{"compound": "Y6Zn3Si2Ge", "space_group": "C2/m", "method": "vdW-DF3-opt1", "mean density of states in a window of roughly ±0.4 eV centred on E_F [states/eV per atom]": 0.526, "ΔH_mix relative to Y2ZnSi (P4/mmm) and Y2ZnGe (P4/mmm) [meV atom⁻¹]": 0.096}
{"compound": "Hf4Zr4CN7", "space_group": "#8", "system": "neutral oxygen interstitial, periodic cell with 48 atoms", "method": "HSE06", "mean density of states in a window of roughly ±0.4 eV centred on E_F [states/eV per atom]": 0.235}
{"compound": "V3Ir5", "space_group": "Amm2", "system": "Ag substituting for Ir (site 2 of 3), 1 in 20", "method": "r2SCAN+SOC", "remark": "doubtful: it includes the strain energy of another functional's geometry", "substitutional energy [eV]": 1.99}
{"compound": "Au4In3Sn2Sb", "space_group": "#156", "system": "neutral antisite tin on the gold sublattice (next to 1 Au, 1 In and 6 Sn), periodic cell with 30 atoms", "method": "LAK", "mean density of states in a window of roughly ±0.4 eV centred on E_F [states/eV per atom]": 0.352}
{"compound": "LaYSi2O7", "space_group": "#5", "method": "HSE06", "calculated bandgap energy [eV]": 6.37}
{"compound": "NbMoCo5Al", "space_group": "#38", "method": "LDA", "mean density of states in a window of roughly ±0.4 eV centred on E_F [states/eV per atom]": 0.889}
{"compound": "Ru2NiCu", "space_group": "#10", "system": "neutral vacant copper site, periodic cell with 32 atoms", "method": "r2SCAN+rVV10", "mean density of states in a window of roughly ±0.4 eV centred on E_F [states/eV per atom]": 1.229}
{"compound": "LT-TiPtGe", "system": "lithium on the platinum site, 1 out of 8", "method": "TASK", "total magnetization of the cell [Bohr magnetons]": 1, "maximum local spin moment [Bohr magnetons]": 0.141}